DFT results

Cu2K2SSe [Amm2]
functional: r2SCAN
calculated band gap E_g: 1.72 eV

SnAs2Se2Te2 [R3m], cell parameters taken from SnSb2Se2Te2
functional: r2SCAN+rVV10
remark: without LO-TO splitting
maximum zone-center phonon frequency (no LO-TO splitting): 179 cm⁻¹

GeC [P-6m2], -2% (0001) biaxial strain
functional: HSE06
calculated minimum direct band gap: 2.904 eV

Hf2Ti2CN3 [Imm2]
functional: PET-OMat-S (machine-learned potential)
volume: 11.0 Å³/atom

AlGaN2 [Pmmn], under +4.5% shear between [010] and [001]
functional: DD-RSH-CAM
calculated band gap E_g: 4.02 eV

GaIn3S3Se3 [R3], -2% (0001) biaxial strain
functional: r2SCAN
out-of-plane strain ε_⊥ for the (0001) orientation: 1.715 %

Al3B2As5 [Imm2], under biaxial strain of +3% in the (100) plane, other dimensions fixed
functional: PET-MAD-S 1.6+D3(BJ) (machine-learned potential)
strain-induced change in total energy: 22.90 meV atom⁻¹
mean in-plane stress (negative in compression): 6.097 GPa

SeO2 [Pmc21]
functional: HSE06+D3
lattice parameter along the a axis: 5.071 angstrom
cell parameter along the b axis: 4.501 angstrom
lattice parameter c: 7.804 angstrom
mass density: 4.138 g cm⁻³
nearest-neighbor distance averaged over all atoms: 1.676 angstrom
experiment: SeO2 (downeyite, P42/mbc): density = 4.161 g/cm³ (X-ray)